DFT results

We ran r2SCAN meta-GGA on the HfZnO3 (11-26) surface [R-3c] and found that its specific surface energy is 1.38 J/m². We ran r²SCAN+rVV10 on K3InSb2 [Ibam] and found that its modulus of rigidity (G) is 7 GPa and its Young's modulus (Y) is 18 GPa. We ran r²SCAN+U on Ba2Mg2MnF10 [C2/m] and found that its V/N is 13.8 Å^3/atom. When the (100) surface of Zr3TiZn4 [P4/mmm] is calculated with r2SCAN meta-GGA, the specific surface energy is 2.05 J/m². When the (121) surface of GdNiO3 [Pnma] is calculated with RPBE, the O adsorption energy (RPBE) is 2.31 eV, the Cl adsorption energy (RPBE) is 0.16 eV and the RPBE adsorption energy difference E_ads(O) − E_ads(Cl) is 2.15 eV. We ran r2SCAN meta-GGA on Pt4Sc5Si6 [Immm] and found that its magnetic moment per atom is 0.00 μB/atom. When FeHfSi2 [Immm] is calculated with r2SCAN meta-GGA, the ΔE_f is -0.58 eV atom⁻¹. We ran r2SCAN meta-GGA on the MgNaBO3 (001) surface [C2/c] and found that its specific surface energy is 1.16 J/m². When Zr8V15O52(AsO4) [R3] is calculated with r2SCAN meta-GGA, the magnetic moment per atom is 0.00 μB/atom. We ran HSE06 hybrid DFT on ErAlGeO5 [Pbam] and found that its ΔE_f is -2.88 eV atom⁻¹. When L21 AlNbCo2 (face: (1 0 0)) is calculated with r2SCAN meta-GGA, the surface energy γ of the (100) face with its energetically favored termination is 2.54 J/m². We ran r²SCAN+rVV10 on the Ga4Na3KSe6 (021) surface [C2/m] and found that its specific surface energy is 0.51 J/m². When GaGeS3 [P-31m] is calculated with r²SCAN+rVV10, the ΔE_f is -0.49 eV atom⁻¹. When Nb7SbSi8O32 [I-42m] is calculated with r2SCAN meta-GGA, the magnetic moment per atom is 0.00 μB/atom. When the AgCu4Th (111) surface [F-43m] is calculated with the study of adsorption in HSE06 (starting from r²SCAN's structures), the energy of sulfur adsorption with the Heyd–Scuseria–Ernzerhof (HSE06) functional is -2.147 eV. We ran r2SCAN meta-GGA on the CoFe6Si (312) surface [P4/mmm] and found that its work function is 4.11 eV.